compound; symmetry; system; functional; remark; work function [eV]; expt.
CuAu4; I4/mmm; (101) surface, 8.5 Å thick film; DFT-HSE06; doubtful; 4.89; -
Nb2MoGe6; C222; (001) surface, 20.1 Å film; DFT-HSE06; -; 4.20; -
InMgSr3; Cmcm; (001) surface, 8.7 Å thick film; DFT-r2SCAN; -; 2.94; -
BiSnAg; R-3m; (10-11) surface, 11.5 Å thick film; DFT-r2SCAN; -; 4.44; -
Eu2O2S; P-3m1; (11-20) surface, 3.8 Å thick film; DFT-r2SCAN; -; 4.54; -
MoTaSe3Te; Cm; ultrathin sheet, 2L; r2SCAN+D3(BJ); doubtful; 5.19; -
PdAg5Sn2; P3m1; (11-20) surface, 4.6 Å film; DFT-r2SCAN; -; 4.39; -
Ca2ScO3; -; (001) film, about 10 Å thick ({110} on the underlying cubic axes), with Sr for the outermost Ca; DFT-HSE06; -; 3.21; -
InAuYb; P-62m; (10-10) surface, 13.5 Å thick film; DFT-HSE06; -; 3.22; -
PdSrP; P2_13; (001) surface, 12.7 Å thick film; DFT-r2SCAN; -; 3.56; -
Cu2NiTi; P4/nmm; (101) surface, 8.8 Å thick film; DFT-HSE06; -; 4.49; -
InIr; C2/m; (100) surface, 12.0 Å thick film; DFT (LDA); -; 4.19; -
Pt2ScSi; Cmcm; (010) surface, 9.8 Å thick film; DFT-PBEsol; -; 3.69; -
HfZr2CN2; I4/mmm; (100) surface, 9.7 Å film; DFT (LDA); -; 2.91; -
alpha-dicobalt silicide; -; (110) surface, 7.3 Å thick film; DFT-PBEsol; -; 4.74; -
Sn4Ir4In2Ba; I-42m; (001) surface, 9.6 Å thick film; DFT (LDA); -; 4.36; -
Ga2AgPt2; P4/mbm; (100) surface, 11.1 Å thick film; DFT-r2SCAN; -; 4.94; -
Nb3Br8; -; sheet; DFT-r2SCAN; doubtful; 4.52; -
Sn2AuNi; Pmmn; (100) surface, 7.7 Å thick film; SCAN+rVV10; -; 4.54; -
Fe4Mn3; C2/m; (110) surface, 7.6 Å thick film; HISS; doubtful: the result may owe much to the strain of another method's geometry; 3.90; -
CaC6; R-3m; (10-10) surface, 5.0 Å film; DFT-PBEsol; doubtful; 3.38; -
Ga2Zn2Au7; Imm2; (010) surface, 6.2 Å thick film; DFT-PBEsol; doubtful: the k-mesh, or the interpolation on it, may be too coarse; 4.61; -
NaGeSb; P6_3mc; (10-10) surface, 10.4 Å thick film; DFT-PBEsol; -; 3.70; -
hcp tin; P6_3/mmc; (10-10) surface, 11.7 Å thick film; HSE03+SOC; -; 4.21; Sn (I41/amd): work function 4.4 eV (W0 in W = W0 + alpha T, extrapolated to 0 K, thermionic emission)